{"compound": "ordered In₀.₂Ga₀.₈Sb", "space_group": "R3m", "system": "under an applied pressure of 3 GPa", "method": "hybrid DFT (HSE06)", "calculated bandgap energy [eV]": 0.74}
{"compound": "Cd₂ZnSe₂Te", "space_group": "I4̄m2", "method": "M06-2X", "calculated bandgap energy [eV]": 3.81}